Simulation summary

Calculations on amorphous Al₂O₃ covered by Rh₃Cr with r2SCAN with HSE06 band edges (remark: a learned potential made the glass; doubtful) yield a hole barrier of 3.668 eV.
Calculations on ScP on AlGaN₂(0001̄) with r²SCAN yield an interface energy of 0.73 J/m².